{"formula": "boron nitride", "case": "B primary knock-on atom (PKA), hexagonal BN structure, atom with 3 N neighbours, 192 atoms at 0 K, lattice from r2SCAN+rVV10, recoil direction [1 -0.49 -0.51 -0.02] (31° from a bond), passing 0.1 Å from the B atom 2.5 Å along the path, one run with a 67.5 eV recoil", "xc": "r²SCAN molecular dynamics", "time of the highest potential energy [fs]": 24.7, "distance of the struck atom from its site (at the highest potential energy) [Å]": 1.86, "closest B-B approach in the cell [Å]": 1.12, "closest B-N approach in the cell [Å]": 0.87, "closest N-N approach in the cell [Å]": 1.26}
{"formula": "gallium nitride", "sg": "P63mc, #186", "case": "N primary knock-on atom (PKA), wurtzite phase, primary knock-on atom with 4 Ga nearest neighbors, 192-atom simulation cell, T = 0 K, initial velocity along [-0.37 1 -0.63 0.32], 20° from the vector to a nearest neighbor, aimed 0.7 Å wide of the Ga atom 1.8 Å ahead, one 29.7 eV recoil event", "xc": "r²SCAN molecular dynamics", "time of the highest potential energy [fs]": 116.6, "distance of the struck atom from its site (at the highest potential energy) [Å]": 2.96, "closest Ga-Ga approach in the cell [Å]": 2.19, "closest Ga-N approach in the cell [Å]": 1.19, "closest N-N approach in the cell [Å]": 1.11}